Formula, Space group, Theory, Remark, Result
Sr3CaBi2O9, P-1, r2SCAN shifted to the HSE06 gap, -, RI (long-wavelength limit) 2.07; high-frequency dielectric constant ε∞ 4.28; refractive index at a wavelength of 589 nm 2.19; double refraction at long wavelengths 0.047; Δn at 589 nm 0.071; direct absorption edge (α = 1 μm⁻¹) 2.61 eV
AgBa2Te, "Cmcm, orthorhombic", r2SCAN+rVV10, -, position of the reflectivity dip 530 nm; minimum reflectance of the dip 16 %
AsMg2Pd8, "Immm, orthorhombic", r²SCAN, -, bare plasma frequency ωpl 4.27 eV; √⟨v_F²⟩ 5.90 ×10⁵ m/s; ρλ 16.6 ×10⁻¹⁶ Ω m²; minimum plasma frequency 3.96 eV; maximum plasma frequency 4.65 eV; electrical resistivity times electron mean free path (ρ·λ) for transport along the best axis 14.6 ×10⁻¹⁶ Ω m²
Mg2PdSr, "Cmcm, orthorhombic", r²SCAN, "metallic, and in good metals electrons carry most of the heat", Wiedemann–Franz estimate of κe at T = 300 K 44 W m⁻¹ K⁻¹; Pugh's ductility index (B/G) 2.15; longitudinal sound velocity vL 3.93 km s⁻¹; shear-wave speed cs 2.11 km s⁻¹; average sound velocity 2.35 km s⁻¹; ΘD 238 K; minimum lattice thermal conductivity 0.52 W m⁻¹ K⁻¹